bare Ru(0001), reaction Hf(NMe2)4 → C8H23HfN4* + H* (by C-H scission; Hf(NMe2)4 = tetrakis(dimethylamido)hafnium) at a full inhibitor layer of pyridine (bound by pyridine → pyridine*; 2.5 per nm²), less one molecule per cell,, 1.57 nm² cell | optB88-vdW//r²SCAN+rVV10 (remark: not checked against measurements; other bonds change too; the inhibitors move aside, over an unknown barrier) | ETS relative to the separated reactants: -0.93 eV | Ea from the adsorbed state: 0.34 eV | shift of the transition-state energy by the inhibitor, inhibited less uninhibited surface, each at its best site: 1.80 eV | reaction energy with the products still adsorbed, referenced to the separated reactants: -1.39 eV
amorphous Si3N4 with 4.3 NH2 and 4.3 NH per 100 Å² of surface, reaction N-H* + MoF6 → N-MoF5* + HF at a full inhibitor layer of acetic acid (bound by AcOH + NH2* → C2H3O2* + NH3; 4.3 per nm²), 1.16 nm² cell | optB88-vdW//r²SCAN+rVV10 (remark: not checked against measurements; its edge-sharing tetrahedra may be unusually reactive; one patch of a glass that a learned potential made; the slab has a lower form) | ETS relative to the separated reactants: 0.55 eV | Ea from the adsorbed state: 1.25 eV | shift of the transition-state energy by the inhibitor, inhibited less uninhibited surface, each at its best site: 1.07 eV | reaction energy with the products still adsorbed, referenced to the separated reactants: -0.78 eV | overall reaction energy, separated reactants to separated products: -0.30 eV
bare TiN(100), reaction [CH3O]* + Ru(EtCp)2 → EtCp* + [CH3O]Ru(EtCp)* (Ru(EtCp)2 = bis(ethylcyclopentadienyl)ruthenium) at a full inhibitor layer of trimethoxy(phenyl)silane (bound by SiPh(OMe)3 → SiC8H11O2* + CH3O*; 1.1 per nm²), less one molecule per cell,, 1.78 nm² cell | optB88-vdW//r²SCAN+rVV10 (remark: not checked against measurements; an unconfirmed saddle; its electronic state is in doubt) | ETS relative to the separated reactants: 1.40 eV | Ea from the adsorbed state: 2.76 eV
hydroxylated m-ZrO2(-111) with 4.5 × 10¹⁴ bridging OH/cm², reaction O-H* + Ru(EtCp)2 → O-Ru(EtCp)* + EtCpH (Ru(EtCp)2 = bis(ethylcyclopentadienyl)ruthenium) at a full inhibitor layer of acetic acid (bound by AcOH + OH* → C2H3O2* + H2O; 4.5 per nm²), less one molecule per cell,, 1.33 nm² cell | r²SCAN+rVV10 (remark: not checked against measurements) | ETS relative to the separated reactants: 1.93 eV | Ea from the adsorbed state: 3.06 eV | shift of the transition-state energy by the inhibitor, inhibited less uninhibited surface, each at its best site: 1.14 eV | reaction energy with the products still adsorbed, referenced to the separated reactants: 1.06 eV | overall reaction energy, separated reactants to separated products: 1.47 eV
amorphous SiO2 surface with an OH density of 4.1 nm⁻², reaction O-H* + Hf(NEtMe)4 → O-Hf(NEtMe)3* + HNEtMe (Hf(NEtMe)4 = tetrakis(ethylmethylamido)hafnium) at a full inhibitor layer of bis(dimethylamino)dimethylsilane (bound by SiMe2(NMe2)2 + H* → SiC4H12N* + C2H7N; 2.1 per nm²), 1.45 nm² cell | optB88-vdW//r²SCAN+rVV10 (remark: not checked against measurements; from a constrained structure, not a true saddle; one patch of a glass that a learned potential made; the slab has a lower form) | ETS relative to the separated reactants: -0.38 eV | Ea from the adsorbed state: 0.75 eV
a-CaMgSi2O6, reaction Ca-O + H2O → Ca-OH + H-O of one molecule with one Ca-O bond, at one 2.36 Å bond picked as typical, with the attacked Ca bonded to 6 O, and the leaving O to 1 Si, 1 Mg and 1 Ca at angles of 104° and 129° to the bond | r²SCAN on r²SCAN+rVV10 geometries (remark: barely checked against measurements; a learned potential made the glass; other bonds change too; probably about 0.2 eV too low, to judge by coupled cluster on molecules; the search is unsure in glasses with a metal; the attacked bond doesn't fully break) | E(TS) − E(free molecule) − E(empty glass): 1.17 eV | reaction barrier measured from the molecule's most stable state beside the bond: 1.99 eV
amorphous HfO2 with 6.7 OH per nm², reaction O-H* + HfI4 → O-HfI3* + HI at a full inhibitor layer of butylphosphonic acid (bound by BuPO3H2 + OH* → PC4H10O3* + H2O; 3.3 per nm²), less one molecule per cell,, 1.19 nm² cell | rev-vdW-DF2//r²SCAN+rVV10 (remark: not checked against measurements; from a constrained structure, not a true saddle; one patch of a glass that a learned potential made; the products lie above the transition state) | ETS relative to the separated reactants: -0.36 eV | shift of the transition-state energy by the inhibitor, inhibited less uninhibited surface, each at its best site: 1.37 eV
clean Cu(111) surface, reaction [C6H13S]* + Ru(tmm)(CO)3 → [C6H13S]Ru(tmm)(CO)2* + CO (Ru(tmm)(CO)3 = tricarbonyl(trimethylenemethane)ruthenium) at a full inhibitor layer of hexanethiol (bound by HexSH → C6H13S* + ½ H2; 6.1 per nm²), 1.48 nm² cell | r²SCAN+rVV10 (remark: not checked against measurements; a structure isn't fully relaxed; from a constrained structure, not a true saddle; its electronic state is in doubt) | ETS relative to the separated reactants: 9.03 eV | Ea from the adsorbed state: 9.34 eV